Simulation summary

Task: estimate the DFT (PBEsol) result for the band of the symmetric C-H stretch of CH2 bonded to two C (one mode per cell) at the reacting site after the step O-H* + Si(nPr)(OMe)3 → O-Si(nPr)(OMe)2* + MeOH on OH-terminated α-cristobalite SiO₂(101) with 4.9 single Si-OH groups per nm² (lateral cell size 1.6 nm²) (remark: the product may have lower forms).
Answer: mean length of the stretching bonds 1.105 Å